DFT results

[r²SCAN] trigonal Ta2Mo2CN3 (#156), +1% uniaxial strain along [0001], other dimensions held: density of states within about 0.2 eV of the Fermi energy = 0.315 states/eV per atom, energy relative to the unstrained structure = 2.466 meV per atom, stress along the uniaxial loading direction (positive for tension) = 7.740 GPa